## Mg-Ga compound MgGa12 (Im-3)
r2SCAN results
density of states at the Fermi energy: 0.30 per eV per atom